DFT results

compound & space group & system & functional & remark & isotropic HFCC for ¹³C [MHz] & b(¹³C) (where A∥ = a + 2b) [MHz] \\
\hline
4H-SiC & P63mc & interstitial Fe, 4H polytype, charge +1, spin 3/2, about C3v symmetry, nucleus: C with 4 Si at 1.89 to 1.94 Å and 1 Fe at 2.36 Å, 2.36 Å from the atom with the most spin, mean of 3 alike & r²SCAN on HSE06 geometries & in a test radical the isotropic part was over 25% off the all-electron value & 13.7 & 2.42 \\